DFT results

A15 Ta3Au (Pm-3n) by DFT-r2SCAN -> Ta atomic magnetic moment μ(Ta) 0.07 μ_B
La₂Sc₂Ge₂C (I4/mmm) by DFT-r2SCAN -> real relative permittivity (n² − k²) at 633 nm 2.6, dielectric loss factor ε″ at 633 nm wavelength 13
Ti₆Fe₅Rh (Cmmm) by DFT-r2SCAN -> ρλ figure of merit along the worst transport axis 16.2 ×10⁻¹⁶ Ω m², current spin polarisation P 52 %
La6CoCl10 (P-1) by r2SCAN+rVV10 -> total magnetic moment per atom 0.00 Bohr magnetons per atom
KCaSmBr₆ (P3̄1c) by r2SCAN+rVV10 shifted to the HSE06 gap -> n∞ 1.75, electronic dielectric constant 3.05, optical constant n at 589 nm 1.78, static electronic birefringence 0.013, 589 nm birefringence 0.013, Abbe no. 31
ZnNi₂IrO₆ (R3) by DFT-HSE06 -> calculated smallest direct gap 1.08 eV
C6H12ClNO3 (P21) by r2SCAN+rVV10 shifted to the HSE06 gap -> n∞ 1.61, electronic dielectric constant 2.61, optical constant n at 589 nm 1.63, static electronic birefringence 0.076, 589 nm birefringence 0.080, Abbe no. 62
Na₃SiO₃(OH)·H₂O (P2₁/c) by DFT-r2SCAN -> E_form -1.91 eV/atom
LaNbSi₃ (P6₃/mmc) by DFT-r2SCAN -> La 5d PDOS per atom integrated over occupied states 2.2, centre of gravity of the occupied La 5d states with respect to the Fermi energy -3.32 eV, La 4f PDOS per atom integrated over occupied states 0.2, centre of gravity of the occupied La 4f states with respect to the Fermi energy -1.58 eV, Nb 4d PDOS per atom integrated over occupied states 4.4, centre of gravity of the occupied Nb 4d states with respect to the Fermi energy -2.38 eV
Rb₄AgI₂Br (P2/m) by r2SCAN + SOC -> VB spin splitting 0.00 meV, spin-splitting coefficient αVB 0.00 eV Å, conduction-band spin splitting 0.00 meV, spin-splitting parameter α of the conduction band 0.00 eV Å
La₂IrCu (Amm2) by DFT-r2SCAN -> volume 24.4 Å^3/atom
Zn (P63/mmc) by DFT-r2SCAN -> volume 14.7 Å^3/atom